First-principles data

K₂SBr₃Cl₃ in Fmm2, No. 42 / hybrid DFT (HSE06) / V/N: 29 Å³/atom
In₅PSb₄ in Cmmm, No. 65, at a pressure of 1 GPa / DFT (r2SCAN) / a: 5.687 Å / b-axis lattice constant: 23.53 Å / c-axis lattice parameter: 4.025 Å / mass density: 6.733 g cm⁻³ / average distance from each atom to its closest neighbor: 2.963 Å / minimum first-shell distance around Sb: 3.015 Å
Nb₅CoRu₅Pt in Imm2, No. 44 / rVV10 / calculated energy gap: 0.0 eV
CePt4In in F-43m, -2% biaxial strain in the (001) plane / hybrid DFT (HSE06) / energy relative to the unstrained structure: 12.13 meV per atom / mean biaxial stress (tension positive): -5.446 GPa
AlAu₃O₆ in C2/m, No. 12 / hybrid DFT (HSE06) / V/N: 12 Å³/atom
BaRuPF in P4/nmm, -1% uniaxial strain along [100] / PET-MAD-S 1.6 (machine-learned potential) / energy relative to the unstrained structure: 0.799 meV per atom / uniaxial stress (tension positive): -1.268 GPa
In₄SiC₄ in P6₃mc, No. 186 / DFT (r2SCAN) / elastic constant C44: 59.43 GPa / polycrystalline Poisson's ratio ν (Hill average): 0.268 / longitudinal wave velocity of the polycrystalline aggregate: 5.567 km s⁻¹ / shear sound speed (polycrystalline): 3.135 km s⁻¹ / Debye temperature from elastic constants: 415.4 K
ZrCo2Ge3 in I4/mmm, -3% biaxial strain in the (001) plane / OFR2 / calculated energy gap: 0.0 eV
YScN2 in C2 / DFT (r2SCAN) / minimum first-shell distance around Y: 2.348 Å / maximum first-shell Y–neighbour separation r_max: 2.425 Å
InAlPSb in P3m1, No. 156 / hybrid DFT (HSE06) (remark: doubtful: it includes the strain energy of another functional's geometry) / formation energy from the elements: -0.2 eV per atom
chalcopyrite ZnSiP2 in I-42d / revPBE0 / calculated energy gap: 2.7 eV [expt.: band gap = 2.07 eV (chalcopyrite, pseudodirect)]
Zn₅SeTe₄ in I4̄, No. 82 / DFT (PBEsol) / conduction-band effective mass: 0.08 m0
V₃Co₂Pt in P4/mmm, No. 123 / MS-PBEl / calculated energy gap: 0.0 eV
La₃YIn₄ in P4/mmm, No. 123, +4.5% uniaxial strain parallel to [100] / DFT (PBEsol) / electronic density of states near the Fermi level (within about 0.2 eV): 0.590 states/eV per atom
RbCl₂ in I4/mmm, No. 139, under biaxial strain of -1.5% in the (110) plane / PET-MAD-S 1.6 (machine-learned potential) / energy relative to the unstrained structure: 1.382 meV per atom / mean biaxial stress (tension positive): -0.447 GPa
AgCu₂PTe₄ in Ama2, No. 40 / PET-OMat-S (machine-learned potential) / V/N: 28 Å³/atom